Computed values

double perovskite Ba2CdO6W, lithium-on-cadmium substitution, 1 in 4 by DFT-r2SCAN -> a-axis length 8.325 angstrom, average bond length at the dopant site (6 nearest neighbors) 2.242 angstrom, relative change in volume per atom -1.354 %
thallium copper tin selenide Tl2Cu2SnSe4 in Fmm2, (110) facet, 8.0 Å film by DFT-r2SCAN -> CBM depth below vacuum 4.36 eV
copper manganese tungsten selenide Cu6MnWSe8 in P-4m2, neutral interstitial selenium, 32-atom cell by vdW-DF2 -> computed electronic gap between occupied and empty levels 0.000 eV
ordered SrS0.2Se0.8 in I4/mmm by DFT-r2SCAN -> hole effective mass mh* harmonically averaged over directions 0.495 m_0
manganese carbide Mn23C6 in Fm-3m, iron-on-manganese substitution (3-fold site), 1 in 23 by DFT-PBEsol (remark: doubtful) -> DOS within ~0.4 eV of EF 1.120 states/eV per atom, electron spin polarization in an energy window around EF 4.82 %, total magnetic moment per cell 10.53 μ_B, max. atomic spin moment ms 1.885 μ_B
akimotoite (MgO3Si), hafnium-on-magnesium substitution, 1 in 14 by MACE-MPA-0 (machine-learned potential) -> substitutional energy 1.71 eV
(110) CsPSSe2 surface in Immm, 5.7 Å film by HISS -> ionisation energy 5.95 eV
SiGe in P1, Ga substituting for Si (site 6 of 7), 1 in 14 by mBEEF (remark: doubtful: it includes the strain energy of another functional's geometry) -> substitutional energy 0.58 eV
Zr2MnRh, (110) film, about 11 Å thick, with Fe for the outermost Mn by HSE12 -> DOS within ~0.2 eV of EF 0.359 states/eV per atom
(10-10) As2GaIn2Sb surface in P-3m1, 6.8 Å film by PET-OMat-S (machine-learned potential) -> surface energy 0.30 J/m2
TiNb5Mo4Co2 intermetallic in I4mm by HISS -> computed band gap 0.00 eV
hcp Sn in P63/mmc, (0001) surface, 16.0 Å film by DFT-PBEsol -> surface energy 0.48 J/m2 [observed: Sn (phase not stated): mean surface energy 0.685 J/m² (at high temperature, zero creep)]
Ti4Nb3Pt2 intermetallic in P-3m1 by DFT-HSE06 -> computed band gap 0.00 eV
As5Bi3Te6 in Pm by DFT-r2SCAN -> enthalpy of formation -0.02 eV atom⁻¹
YGa4 intermetallic in Imma by DFT-r2SCAN -> a-axis length 4.440 angstrom, b-axis length 6.275 angstrom, c-axis length 13.43 angstrom, density ρ 6.531 g/cm3, mean NN distance 2.749 angstrom, shortest interatomic distance 2.612 angstrom
ScInN2 in P3m1 by GW (G0W0@HSE06) -> computed largest Eg near the Fermi energy 2.270 eV, computed electronic gap between occupied and empty levels 2.270 eV